Relaxed structures from a DFT study of Mg on Al's site next to N on O's site in Al2O3 (R-3c)

They can include metastable forms, forms that only their symmetry keeps from distorting, and reference structures, such as a clean host or a free molecule. Many lattices were held, and may come from another functional. Learned potentials proposed many of the starting structures, and made any amorphous part.

A supercell with the defect (75 Al, 1 Mg, 1 N and 113 O atoms, charge +1, net moment 1 μB), relaxed in HSE06:
190
Lattice="4.7596 10.9917 -4.3321 7.1393 -9.6178 -4.3321 -11.8989 -1.374 -4.3321" pbc="T T T"
Al 0.027 -0.001 -11.075
Al 0.025 -2.734 -10.594
Al -2.384 1.411 -10.616
Al 2.395 1.378 -10.589
O 1.666 -2.869 -9.753
O -0.547 -1.235 -9.789
O -3.402 0.128 -9.835
O 4.044 1.265 -9.761
O -3.115 2.882 -9.758
O -3.113 -5.288 -9.74
O -1.025 -4.037 -9.725
O 4.038 -1.263 -9.75
O 1.509 0.029 -9.735
O 6.225 0.004 -9.748
O -0.741 1.254 -9.733
O 1.65 2.855 -9.742
O -0.926 4.103 -9.735
O -3.108 5.387 -9.744
O -3.591 -2.564 -9.146
Mg -2.236 -1.173 -9.033
Al -4.773 -5.496 -8.89
Al -0.015 -5.486 -8.898
Al 2.388 -1.374 -8.91
Al 7.14 -1.359 -8.911
Al -0.002 2.734 -8.893
Al -4.758 2.767 -8.918
Al 4.765 2.753 -8.923
Al -2.389 6.862 -8.89
Al -4.813 0.069 -8.569
Al -4.76 -8.254 -8.418
Al 2.38 -4.126 -8.435
Al 0.04 0.002 -8.413
Al 4.747 0.012 -8.437
Al 9.515 0.01 -8.415
Al -2.377 4.119 -8.419
Al 2.374 4.118 -8.415
Al -4.748 8.247 -8.429
Al -2.383 -4.125 -8.294
N -4.055 -1.78 -8.056
O -3.83 -9.621 -7.582
O -1.641 -8.36 -7.585
O -6.413 -8.349 -7.584
O -4.025 -6.787 -7.579
O 0.73 -6.758 -7.59
O -6.227 -5.506 -7.579
O -1.454 -5.51 -7.566
O 3.302 -5.498 -7.598
O 0.72 -4.239 -7.598
O 5.489 -4.23 -7.575
O -6.444 -2.664 -7.571
O 3.102 -2.642 -7.591
O 0.934 -1.378 -7.567
O 5.66 -1.382 -7.597
O -6.393 -0.12 -7.602
O 3.113 -0.109 -7.575
O -4.041 1.456 -7.603
O 0.728 1.488 -7.568
O 5.479 1.509 -7.618
O 10.248 1.489 -7.576
O -6.216 2.745 -7.587
O -1.464 2.744 -7.569
O 3.293 2.749 -7.582
O 8.054 2.782 -7.642
O -4.035 4.002 -7.581
O 0.725 4.009 -7.568
O 5.479 4.025 -7.606
O -6.432 5.607 -7.57
O -1.651 5.603 -7.565
O 3.103 5.609 -7.57
O -3.835 6.867 -7.581
O 0.926 6.868 -7.568
O -6.4 8.124 -7.615
O -1.643 8.13 -7.578
O -4.021 9.729 -7.59
O -4.039 -4.335 -7.506
O -1.649 -2.652 -7.485
O 7.889 -2.596 -7.497
O 10.389 -1.361 -7.514
O -1.631 -0.108 -7.503
O 7.861 -0.114 -7.548
Al 2.386 -6.874 -6.76
Al 9.58 -2.851 -6.825
Al 7.13 1.434 -6.806
Al 4.759 5.499 -6.75
Al -7.153 -6.864 -6.741
Al -2.377 -6.891 -6.727
Al -4.825 -2.885 -6.668
Al 0.034 -2.769 -6.723
Al 4.727 -2.764 -6.741
Al -7.135 1.368 -6.75
Al -2.39 1.364 -6.739
Al 2.377 1.376 -6.734
Al -4.758 5.494 -6.741
Al 0.001 5.489 -6.726
Al -2.377 9.617 -6.746
Al 2.38 -9.615 -6.271
Al 4.762 -5.495 -6.262
Al -7.137 -1.376 -6.268
Al 2.374 -1.368 -6.258
Al 6.995 -1.322 -6.279
Al -4.77 2.743 -6.265
Al 4.73 2.763 -6.28
Al 2.381 6.872 -6.25
Al 7.143 6.875 -6.263
Al -4.754 -5.557 -6.235
Al 0.004 -5.509 -6.248
Al -2.24 -1.404 -6.185
Al -9.524 2.733 -6.243
Al -0.012 2.745 -6.247
Al -2.376 6.865 -6.247
O -5.467 -1.507 -5.457
O -3.129 0.05 -5.471
O 6.286 0.18 -5.501
O 4.027 -9.734 -5.415
O 1.65 -8.124 -5.446
O 6.411 -8.131 -5.413
O -0.924 -6.875 -5.418
O 3.84 -6.863 -5.441
O -3.103 -5.623 -5.395
O 1.655 -5.602 -5.427
O 6.415 -5.603 -5.414
O -5.489 -4.051 -5.38
O -0.714 -4.024 -5.394
O 4.024 -4.015 -5.421
O 1.469 -2.757 -5.417
O -8.053 -2.747 -5.413
O -3.3 -2.744 -5.427
O 6.192 -2.741 -5.407
O -10.239 -1.481 -5.415
O -0.667 -1.492 -5.362
O 4.015 -1.49 -5.419
O -7.86 0.115 -5.427
O 1.651 0.117 -5.406
O -10.439 1.379 -5.408
O -5.684 1.368 -5.425
O -0.93 1.372 -5.388
O 3.813 1.394 -5.417
O -3.118 2.614 -5.42
O 1.636 2.642 -5.405
O -7.878 2.655 -5.415
O 6.361 2.698 -5.448
O -5.511 4.237 -5.426
O -0.727 4.236 -5.402
O 4.021 4.246 -5.427
O -3.3 5.485 -5.419
O 1.458 5.51 -5.382
O 6.213 5.51 -5.416
O -0.718 6.761 -5.391
O 4.026 6.771 -5.397
O 1.652 8.355 -5.397
O 6.421 8.354 -5.418
O 3.834 9.614 -5.401
Al 4.751 -8.235 -4.588
Al -2.37 -4.133 -4.563
Al 2.379 -4.123 -4.575
Al -9.51 -0.002 -4.571
Al -4.757 -0.015 -4.591
Al 4.712 0.009 -4.579
Al -2.382 4.114 -4.577
Al 2.38 4.112 -4.579
Al 4.78 8.253 -4.582
Al 0.019 0.015 -4.544
Al 2.37 -6.849 -4.121
Al -4.751 -2.754 -4.063
Al 4.741 -2.759 -4.095
Al 0.014 -2.748 -4.069
Al -7.131 1.373 -4.097
Al -2.368 1.376 -4.087
Al 2.373 1.384 -4.089
Al -0.003 5.504 -4.071
Al 4.781 5.488 -4.115
O 3.102 -5.377 -3.258
O -4.026 -1.268 -3.251
O -6.208 -0.013 -3.27
O 3.301 0.008 -3.251
O -4.023 1.251 -3.272
O -1.648 2.865 -3.25
O 3.14 5.342 -3.261
O 0.922 -4.12 -3.242
O -1.651 -2.858 -3.242
O 3.101 -2.86 -3.25
O 0.736 -1.258 -3.227
O -1.46 -0.002 -3.244
O 0.73 1.269 -3.237
O 3.107 2.857 -3.246
O 0.931 4.142 -3.223
Al -2.378 -1.373 -2.399
Al 2.386 -1.372 -2.403
Al -0.003 2.753 -2.399
Al 0.006 -0.001 -1.909
